Calculated properties

- PmErIn2 (#225): PBEsol, quasi-harmonic to first order PBEsol mean coefficient of linear thermal expansion (CLTE) between 300 and 1000 K 15.0 10⁻⁶/K, average linear thermal expansion coefficient at 300 K (PBEsol) 14.4 10⁻⁶/K, GGA-PBEsol mean Grüneisen coefficient at 300 K 1.70
- Mo2Zn9Al3 (#164): PBEsol, quasi-harmonic to first order PBEsol mean coefficient of linear thermal expansion (CLTE) between 300 and 1000 K 12.1 10⁻⁶/K, average linear thermal expansion coefficient at 300 K (PBEsol) 11.5 10⁻⁶/K, GGA-PBEsol mean Grüneisen coefficient at 300 K 1.55, PBEsol thermal pressure coefficient at 300 K 3.83 MPa/K
- cubic dititanium carbide: PBEsol, quasi-harmonic to first order PBEsol mean coefficient of linear thermal expansion (CLTE) between 300 and 1000 K 5.3 10⁻⁶/K, average linear thermal expansion coefficient at 300 K (PBEsol) 4.4 10⁻⁶/K, GGA-PBEsol mean Grüneisen coefficient at 300 K 0.80, PBEsol thermal pressure coefficient at 300 K 1.94 MPa/K
- LaAcC4 (#12): PBEsol, quasi-harmonic to first order PBEsol mean coefficient of linear thermal expansion (CLTE) between 300 and 1000 K 10.7 10⁻⁶/K, average linear thermal expansion coefficient at 300 K (PBEsol) 9.8 10⁻⁶/K, GGA-PBEsol mean Grüneisen coefficient at 300 K 1.42
- Sr2Pd2Pt2P3 (#119): PBEsol, quasi-harmonic to first order PBEsol mean coefficient of linear thermal expansion (CLTE) between 300 and 1000 K 10.3 10⁻⁶/K, average linear thermal expansion coefficient at 300 K (PBEsol) 9.7 10⁻⁶/K, GGA-PBEsol mean Grüneisen coefficient at 300 K 1.67
- hexagonal molybdenum phosphide: PBEsol, quasi-harmonic to first order PBEsol mean coefficient of linear thermal expansion (CLTE) between 300 and 1000 K 6.2 10⁻⁶/K, average linear thermal expansion coefficient at 300 K (PBEsol) 5.4 10⁻⁶/K, GGA-PBEsol mean Grüneisen coefficient at 300 K 1.48
- Dy2NiAs2 (#194): PBEsol, quasi-harmonic to first order PBEsol mean coefficient of linear thermal expansion (CLTE) between 300 and 1000 K 8.1 10⁻⁶/K, average linear thermal expansion coefficient at 300 K (PBEsol) 7.7 10⁻⁶/K, GGA-PBEsol mean Grüneisen coefficient at 300 K 1.18, PBEsol thermal pressure coefficient at 300 K 2.37 MPa/K
- LiW2O6 (#71): PBEsol, quasi-harmonic to first order PBEsol mean coefficient of linear thermal expansion (CLTE) between 300 and 1000 K 14.9 10⁻⁶/K, average linear thermal expansion coefficient at 300 K (PBEsol) 13.1 10⁻⁶/K, GGA-PBEsol mean Grüneisen coefficient at 300 K 1.58, PBEsol thermal pressure coefficient at 300 K 4.34 MPa/K
- Mg2TiIr5B2 (P4/mbm): PBEsol, quasi-harmonic to first order PBEsol mean coefficient of linear thermal expansion (CLTE) between 300 and 1000 K 8.1 10⁻⁶/K, average linear thermal expansion coefficient at 300 K (PBEsol) 7.4 10⁻⁶/K, GGA-PBEsol mean Grüneisen coefficient at 300 K 1.87, PBEsol thermal pressure coefficient at 300 K 5.16 MPa/K
- RbErO2 (R-3m): PBEsol, quasi-harmonic to first order PBEsol mean coefficient of linear thermal expansion (CLTE) between 300 and 1000 K 14.1 10⁻⁶/K, average linear thermal expansion coefficient at 300 K (PBEsol) 13.1 10⁻⁶/K, GGA-PBEsol mean Grüneisen coefficient at 300 K 1.58
- Mg2Ir5ZnB2 (#127): PBEsol, quasi-harmonic to first order PBEsol mean coefficient of linear thermal expansion (CLTE) between 300 and 1000 K 9.1 10⁻⁶/K, average linear thermal expansion coefficient at 300 K (PBEsol) 8.3 10⁻⁶/K, GGA-PBEsol mean Grüneisen coefficient at 300 K 1.97, PBEsol thermal pressure coefficient at 300 K 5.61 MPa/K
- TaAs (I41md): PBEsol, quasi-harmonic to first order PBEsol mean coefficient of linear thermal expansion (CLTE) between 300 and 1000 K 6.5 10⁻⁶/K, average linear thermal expansion coefficient at 300 K (PBEsol) 6.1 10⁻⁶/K, GGA-PBEsol mean Grüneisen coefficient at 300 K 1.51
- LaPdGe2 (#63): PBEsol, quasi-harmonic to first order PBEsol mean coefficient of linear thermal expansion (CLTE) between 300 and 1000 K 11.7 10⁻⁶/K, average linear thermal expansion coefficient at 300 K (PBEsol) 11.3 10⁻⁶/K, GGA-PBEsol mean Grüneisen coefficient at 300 K 1.69
- SrPt4Ge12 (Im-3): PBEsol, quasi-harmonic to first order PBEsol mean coefficient of linear thermal expansion (CLTE) between 300 and 1000 K 9.8 10⁻⁶/K, average linear thermal expansion coefficient at 300 K (PBEsol) 9.3 10⁻⁶/K, GGA-PBEsol mean Grüneisen coefficient at 300 K 1.45, PBEsol thermal pressure coefficient at 300 K 3.06 MPa/K
- HoZn3 (#62): PBEsol, quasi-harmonic to first order PBEsol mean coefficient of linear thermal expansion (CLTE) between 300 and 1000 K 16.3 10⁻⁶/K, average linear thermal expansion coefficient at 300 K (PBEsol) 15.9 10⁻⁶/K, GGA-PBEsol mean Grüneisen coefficient at 300 K 1.71, PBEsol thermal pressure coefficient at 300 K 3.99 MPa/K
- PmAlSi (#109): PBEsol, quasi-harmonic to first order PBEsol mean coefficient of linear thermal expansion (CLTE) between 300 and 1000 K 10.6 10⁻⁶/K, average linear thermal expansion coefficient at 300 K (PBEsol) 9.7 10⁻⁶/K, GGA-PBEsol mean Grüneisen coefficient at 300 K 1.46
- Al8C3N4 (#166): PBEsol, quasi-harmonic to first order PBEsol mean coefficient of linear thermal expansion (CLTE) between 300 and 1000 K 6.2 10⁻⁶/K, average linear thermal expansion coefficient at 300 K (PBEsol) 4.4 10⁻⁶/K, GGA-PBEsol mean Grüneisen coefficient at 300 K 0.90, PBEsol thermal pressure coefficient at 300 K 2.26 MPa/K
- La3Po4 (#65): PBEsol, quasi-harmonic to first order PBEsol mean coefficient of linear thermal expansion (CLTE) between 300 and 1000 K 12.0 10⁻⁶/K, average linear thermal expansion coefficient at 300 K (PBEsol) 11.7 10⁻⁶/K, GGA-PBEsol mean Grüneisen coefficient at 300 K 1.16, PBEsol thermal pressure coefficient at 300 K 1.23 MPa/K
- Ho2CoGe6 (#38): PBEsol, quasi-harmonic to first order PBEsol mean coefficient of linear thermal expansion (CLTE) between 300 and 1000 K 13.1 10⁻⁶/K, average linear thermal expansion coefficient at 300 K (PBEsol) 12.6 10⁻⁶/K, GGA-PBEsol mean Grüneisen coefficient at 300 K 1.63, PBEsol thermal pressure coefficient at 300 K 3.53 MPa/K
- hexagonal zirconium monophosphide (#194): PBEsol, quasi-harmonic to first order PBEsol mean coefficient of linear thermal expansion (CLTE) between 300 and 1000 K 7.8 10⁻⁶/K, average linear thermal expansion coefficient at 300 K (PBEsol) 7.0 10⁻⁶/K, GGA-PBEsol mean Grüneisen coefficient at 300 K 1.50
- Zr3O (#182): PBEsol, quasi-harmonic to first order PBEsol mean coefficient of linear thermal expansion (CLTE) between 300 and 1000 K 8.1 10⁻⁶/K, average linear thermal expansion coefficient at 300 K (PBEsol) 7.2 10⁻⁶/K, GGA-PBEsol mean Grüneisen coefficient at 300 K 1.41
- Y3Os (#62): PBEsol, quasi-harmonic to first order PBEsol mean coefficient of linear thermal expansion (CLTE) between 300 and 1000 K 8.9 10⁻⁶/K, average linear thermal expansion coefficient at 300 K (PBEsol) 8.6 10⁻⁶/K, GGA-PBEsol mean Grüneisen coefficient at 300 K 1.10, PBEsol thermal pressure coefficient at 300 K 1.76 MPa/K
- LuB4 (P4/mbm): PBEsol, quasi-harmonic to first order PBEsol mean coefficient of linear thermal expansion (CLTE) between 300 and 1000 K 7.9 10⁻⁶/K, average linear thermal expansion coefficient at 300 K (PBEsol) 6.0 10⁻⁶/K, GGA-PBEsol mean Grüneisen coefficient at 300 K 1.29, PBEsol thermal pressure coefficient at 300 K 3.24 MPa/K
- YbPdAl (Pnma): PBEsol, quasi-harmonic to first order PBEsol mean coefficient of linear thermal expansion (CLTE) between 300 and 1000 K 13.7 10⁻⁶/K, average linear thermal expansion coefficient at 300 K (PBEsol) 13.0 10⁻⁶/K, GGA-PBEsol mean Grüneisen coefficient at 300 K 1.62, PBEsol thermal pressure coefficient at 300 K 3.43 MPa/K